Formula  Method  dTS(F-H), breaking bond [angstrom]  Transition-state imaginary-mode wavenumber with immobile slab atoms, sign dropped [cm⁻¹]  net QTAIM charge on the adsorbate in the transition state [e]  Zero-point energy correction to the forward activation energy [eV]
decomposition of the HF adsorbate to F and H adatoms on copper (111)  rev-vdW-DF2  1.49  783  -0.59  -0.13